First-principles data

| Crystal | Case | Method | Remark | Result |
|---|---|---|---|---|
| H_i in a-In-Ga-Zn-O (In:Ga:Zn = 1:3:6) | mean over O sites bonded to 1 In + 2 Ga | r2SCAN | a learned potential made the glass; not checked against measurements | energy relative to the average O site (charge +1) 0.23 eV |
| an O vacancy in amorphous In-Ga-Zn oxide (In:Ga:Zn = 3:1:1) | mean over O sites bonded to 3 In | r2SCAN | a learned potential made the glass; not checked against measurements | energy relative to the average O site (charge +2) -0.11 eV |
| an O vacancy in amorphous In-Zn oxide (In:Zn = 1:2) | mean over O sites bonded to 1 In + 3 Zn | r2SCAN | a learned potential made the glass; not checked against measurements | energy relative to the average O site (charge +2) 0.04 eV |
| interstitial H in amorphous In-Ga-Zn oxide (In:Ga:Zn = 2:3:1) | mean over O sites bonded to 3 In + 1 Zn | r2SCAN | a learned potential made the glass; not checked against measurements | energy relative to the average O site (charge +1) 0.13 eV |
| H at an interstitial site in amorphous Ga-Zn oxide (Ga:Zn = 2:1 at. ratio) | mean over O sites bonded to 1 Ga + 3 Zn | r2SCAN | a learned potential made the glass; not checked against measurements | energy relative to the average O site (charge +1) -0.10 eV |
| interstitial H in amorphous InGaZnO4 (cooled at 270 K/ps) | mean over O sites bonded to 3 In | r2SCAN | a learned potential made the glass; not checked against measurements | energy relative to the average O site (charge +1) -0.19 eV |
| H_i in a-In-Ga-Zn-O (In:Ga:Zn = 1:3:2) | mean over O sites bonded to 3 Ga | r2SCAN | a learned potential made the glass; not checked against measurements | energy relative to the average O site (charge +1) 0.16 eV |
| V_O in a-In₂O₃ | mean over O sites bonded to 3 In | r2SCAN | a learned potential made the glass; not checked against measurements | energy relative to the average O site (charge +2) -0.12 eV |
| H at an interstitial site in amorphous In-Ga oxide (In:Ga = 1:1 at. ratio) | mean over O sites bonded to 1 In + 2 Ga | r2SCAN | a learned potential made the glass; not checked against measurements | energy relative to the average O site (charge +1) 0.02 eV |
| H_i in a-In-Ga-Zn-O (In:Ga:Zn = 2:1:3) | mean over O sites bonded to 1 In + 1 Ga + 2 Zn | r2SCAN | a learned potential made the glass; not checked against measurements | energy relative to the average O site (charge +1) 0.20 eV |
| H_i in a-In-Ga-Zn-O (In:Ga:Zn = 10:1:1) | mean over O sites bonded to 2 In + 2 Zn | r2SCAN | a learned potential made the glass; not checked against measurements | energy relative to the average O site (charge +1) -0.25 eV |
| oxygen vacancy (V_O) in amorphous indium zinc oxide with In:Zn = 1:5 | mean over O sites bonded to 2 In + 1 Zn | r2SCAN | a learned potential made the glass; not checked against measurements | energy relative to the average O site (charge +2) -0.42 eV |
| V_O in amorphous In-Ga-Zn-O (In:Ga:Zn = 3:1:2 at. ratio) | mean over O sites bonded to 2 Ga + 1 Zn | r2SCAN | a learned potential made the glass; not checked against measurements | energy relative to the average O site (charge +2) 0.10 eV |